Computed values

pristine iridium (111) substrate, surface Ir atom (bonded to 9 Ir, and to Cl and Zr of the adsorbate; 0.1 Å above the adsorbate-free surface's top heavy atom) beside intact adsorbed ZrCl4, θ = 0.98 nm⁻² by RPBE ΔSCF on r2SCAN+rVV10 geometries (remark: its lab check passed, but had no case like this) → Ir 4f7/2 core-level binding energy (CLBE, Fermi-level reference, aligned to one measured peak) 60.52 eV, XPS chemical shift of Ir 4f7/2 from the substrate component -0.29 eV